Calculated properties

At the r2SCAN+rVV10 level, the reaction Ti-O + HF → Ti-F + H-O of one molecule with one Ti-O bond in amorphous TiO2 (at one 1.95 Å bond picked as typical, with the attacked Ti bonded to 6 O, and the leaving O to 3 Ti at angles of 107° and 135° to the bond, in the product) (remark: a learned potential made the glass; other bonds change too; the molecule splits at another bond first; the attacked bond doesn't fully break) shows a partial charge of the attacked titanium from Bader analysis of 2.33 e, a net atomic charge of the leaving O from Bader analysis of -1.28 e, a QTAIM charge of the molecule's F atom of -0.74 e and a partial charge (Bader) on the transferred H of 0.66 e.